Calculated properties

## bilayer of WSSe (S-W-Se from the bottom) on WSe2 with its upper layer shifted 5/6 of the cell's long diagonal from AbA AcA stacking, sites lettered from the bottom, anions in capitals, strained to a common lattice, AbA BaB is at 1/3
r²SCAN+rVV10 results
remark: not checked against measurements
relative energy with respect to AbA BaB stacking: 49.12 meV per unit cell
interlayer separation measured between the facing planes of atoms: 3.538 Å
dipole potential step (upper vacuum relative to lower vacuum): 656.7 mV

## a bilayer of H-MoSTe (Te-Mo-S from the bottom) on WSe2 midway between AbA BaB and AbA CbC stacking, sites lettered from the bottom, anions in capitals, strained to a common lattice
rev-vdW-DF2 in Quantum ESPRESSO on VASP's geometries results
remark: not checked against measurements; sensitive to the choice of valence shells
relative energy with respect to AbA BaB stacking: 27.98 meV per unit cell

## bilayer of MoSSe (S-Mo-Se from the bottom) on MoSSe (Se-Mo-S from the bottom) in AbA CbC stacking, site letters run upward through the stack, cations lowercase and anions uppercase
r²SCAN+rVV10 results
remark: not checked against measurements
relative energy with respect to AbA BaB stacking: 9.29 meV per unit cell
interlayer separation measured between the facing planes of atoms: 3.107 Å
frequency of the shearing vibration between rigid layers: 16.4 cm^-1
interlayer breathing mode frequency in the rigid-layer approximation: 29.9 cm^-1

## bilayer of WSSe (S-W-Se from the bottom) on WSSe (Se-W-S from the bottom) in AbA AcA stacking, site letters run upward through the stack, cations lowercase and anions uppercase
HSE06-D3(BJ) on r²SCAN+rVV10 geometries results
remark: not checked against measurements; sensitive to the layer spacing, which this method didn't relax
relative energy with respect to AbA BaB stacking: 123.72 meV per unit cell

## bilayer of WSSe (S-W-Se from the bottom) on MoSe2 midway between AbA BaB and AbA CbC stacking, stacking listed bottom to top, anions in uppercase, layers strained to a common in-plane lattice constant
HSE06-D3(BJ) on r²SCAN+rVV10 geometries results
remark: not checked against measurements; sensitive to the layer spacing, which this method didn't relax
relative energy with respect to AbA BaB stacking: 34.02 meV per unit cell

## bilayer of WSSe (S-W-Se from the bottom) on MoSSe (Se-Mo-S from the bottom) midway between AbA BaB and AbA CbC stacking, stacking listed bottom to top, anions in uppercase, layers strained to a common in-plane lattice constant
HSE06-D3(BJ) on r²SCAN+rVV10 geometries results
remark: not checked against measurements; sensitive to the layer spacing, which this method didn't relax
relative energy with respect to AbA BaB stacking: 26.52 meV per unit cell

## MoSSe/MoSe2 heterobilayer with AbA CbC stacking (top layer Se-Mo-S from the bottom up), stacking listed bottom to top, anions in uppercase, layers strained to a common in-plane lattice constant
LDA results
remark: not checked against measurements
relative energy with respect to AbA BaB stacking: 38.01 meV per unit cell
interlayer separation measured between the facing planes of atoms: 3.243 Å
dipole potential step (upper vacuum relative to lower vacuum): -704.6 mV
frequency of the shearing vibration between rigid layers: 11.0 cm^-1
interlayer breathing mode frequency in the rigid-layer approximation: 25.7 cm^-1